Computed values

W$_2$SrO$_6$ [C2/m]
functional: GGA-PBEsol
R(589 nm): 18.28 %
refractive index n (λ = 589 nm): 2.239
extinction coefficient k at 589 nm: 0.684
refractive index n (λ = 193 nm): 1.728
extinction coefficient k at 193 nm: 0.744